Calculated properties

We ran PBEsol on Si: the Si(001) surface with 1 F, 1 Ge and 1 H added, and 1 Si removed, structure 78a619 and found that its E_rel (start = 0) is -3.85 eV.
When TmBO3 (Cmcm) is calculated with DFT-r2SCAN (remark: 4f levels left out), the computed lowest direct bandgap is 6.30 eV.